bare copper(111), reaction Ru(tmm)(CO)3 → Ru(tmm)(CO)2* + CO* (Ru(tmm)(CO)3 = tricarbonyl(trimethylenemethane)ruthenium) at a full inhibitor layer of 1,3-dimethylimidazol-2-ylidene (bound by IMe → C5H7N2* + ½ H2; 3.4 per nm²), 1.48 nm² cell | r2SCAN+rVV10 (remark: an unconfirmed saddle) | Bader charge of the reacting Cu atom at the transition state -0.04 e | Bader charge of the reacting Ru atom at the transition state 0.84 e | Bader charge of the reacting C atom at the transition state 1.14 e